First-principles data

Be_Si-P_C in 4H-carborundum (4H polytype, charge 0, spin 1/2, on the hexagonal site of Si and the quasi-cubic site of C, about C1 symmetry, nucleus: Be with 3 C at 1.81 to 1.85 Å and 1 P at 2.12 Å, part of the defect, 2.12 Å from the atom with the most spin) was studied in DFT-HSE06, where its A_iso(⁹Be) equals -5.74 MHz, its ⁹Be dipolar HFC constant A_dip (A∥ = A_iso + 2A_dip) equals -1.03 MHz, its ⁹Be quadrupole coupling constant equals 1.39 MHz, its asymmetry parameter η equals 0.20, its Voronoi spin population of the atom equals 0.061 electrons and its net s-electron spin within the atom's projector augmented-wave sphere equals 0.004 electrons.